Calculations on Ti₂CN₄ in P3̄m1, No. 164 with r2SCAN meta-GGA yield a reciprocal of the direction-averaged inverse hole effective mass of 1.547 m₀.
Calculations on Ga₂AlPSb₂ in Imm2, No. 44 with DFT (PBEsol) yield a reciprocal of the direction-averaged inverse hole effective mass of 0.126 m₀, a polycrystalline shear modulus in the Voigt-Reuss-Hill approximation of 35.72 GPa, a polycrystalline Young's modulus (Hill) of 89.83 GPa, a Poisson's ratio from the Hill-averaged bulk and shear moduli of 0.258 and a Vickers hardness predicted by an empirical model of 5.393 GPa.
With DFT (PBEsol), we obtain for SrCuYS3 in Cmcm a reciprocal of the direction-averaged inverse hole effective mass of 0.572 m₀.
With rev-vdW-DF2, we obtain for B2NP in P-4m2 (+0.8% biaxial strain in the (001) plane) a reciprocal of the direction-averaged inverse hole effective mass of 0.291 m₀.
Calculations on NaScOsH6 in F-43m with DFT (PBEsol) yield a reciprocal of the direction-averaged inverse hole effective mass of 4.662 m₀, a polycrystalline shear modulus in the Voigt-Reuss-Hill approximation of 51.40 GPa, a polycrystalline Young's modulus (Hill) of 127.0 GPa, a C11 of 152.8 GPa and a C12 of 43.35 GPa.
Calculations on ordered Rb₀.₅Na₀.₅Br in P4/nmm, No. 129 with DFT-LDA (remark: doubtful) yield a reciprocal of the direction-averaged inverse hole effective mass of 1.070 m₀.
Calculations on La₃CuO₆ in P2/m, No. 10 with r2SCAN+D3(BJ) yield a reciprocal of the direction-averaged inverse hole effective mass of 2.563 m₀.
Calculations on LaMgAsO in P4/nmm with DFT (PBEsol) (remark: doubtful) yield a reciprocal of the direction-averaged inverse hole effective mass of 0.426 m₀.